Calculated properties

* CCCHCCF* → CCCHCC* + F* step on the (101) face of Al/Cu-terminated θ-CuAl₂: rev-vdW-DF2 length of the breaking C-F bond in the transition state 1.53 angstrom, ν_imag of the transition state (magnitude, slab frozen) 143 cm^-1, net Bader charge of the adsorbate at the transition state -2.89 e, ZPE correction to the forward barrier -0.04 eV
* hydroxylated α-Al₂O₃ (0001) facet with bridge-bonded OH at a surface concentration of 15.3/nm², C atom (in a molecule with no bond to the surface; bonded to 3 H and Pt; one of 3 alike) of intact adsorbed Pt(MeCp)Me3, adsorption density 0.73 nm⁻²: HSE06 ΔSCF on r2SCAN+rVV10 geometries (remark: not checked against measurements) core-level C 1s binding-energy shift (relative to C bonded to 3 H and Pt in gaseous Pt(MeCp)Me3) -0.66 eV
* a-HfO₂/a-InGa₃Zn₂O₈ stack, In atom (bonded to 6 O at 2.09 to 2.41 Å; 3.0 Å from the defect's centre; 2.0 Å into the amorphous InGa3Zn2O8 from the interface) at a Ga vacancy with added H (charge -2; 3.0 Å into the amorphous InGa3Zn2O8 from the interface) in a stack: PBEsol ΔSCF on HSE06 geometries (remark: atoms' shifts narrowly missed their lab check; one small model of the interface; includes a wider rearrangement of the stack; an unsure alignment) ΔBE(In 3d) vs. the interior mean of defect-free amorphous InGa₃Zn₂O₈ -0.39 eV, initial-state component of the In 3d binding-energy shift, referenced to the average peak position inside the pristine a-InGa₃Zn₂O₈ -0.30 eV, final-state shift ΔEFS(In 3d) vs. the mean line inside a-InGa₃Zn₂O₈ without the defect -0.09 eV
* non-crystalline In–Ga–Zn oxide with [In]:[Ga]:[Zn] = 3:2:1, O atom (bonded to 2 In and 1 Ga at 1.80 to 2.09 Å), melt-quench model no. 8, without defects: r2SCAN with semicore states (remark: such values missed their lab check; a learned potential made the glass) ¹⁷O quadrupolar coupling constant C_Q 4.16 MHz